Simulation summary

free-standing (010) slab of antipolar orthorhombic (Pbca) Hf0.5Zr0.5O2 with 6 cation layers, hkl for a 10.0 × 5.2 × 5.1 Å cell, Hf/Zr planes alternating, 2 × (O → 2 F) per face per 51 Å² by r2SCAN+rVV10 (remark: not checked against measurements) => mean bond length of F bound to 2 cations (at the face with the higher vacuum level) 2.13 Å, mean Bader charge of F bound to 2 cations (at the face with the higher vacuum level) -0.75 e, mean bond length of O bound to 2 cations (at the face with the higher vacuum level) 1.96 Å, mean Bader charge of O bound to 2 cations (at the face with the higher vacuum level) -1.22 e, mean bond length of O bound to 3 cations (at the face with the higher vacuum level) 2.11 Å, mean Bader charge of O bound to 3 cations (at the face with the higher vacuum level) -1.33 e